Simulation summary

At the RPBE level, a near-interface V_O at the cation-terminated In0.5Ga0.5As(001)/Al2O3 interface (0.1 Å into the In0.5Ga0.5As from interface 1, the upper cation-terminated (001) face of In0.5Ga0.5As against Al2O3, total charge 0, reaction: the O vacancy + H2 → 2 H on its cations) (remark: one path at one site in one model; an end point may not be fully relaxed; the path dips below its end; not checked against measurements) shows a final-state energy, E_FS, with the bare neutral site and H2 in the gas phase as the energy zero of 1.64 eV.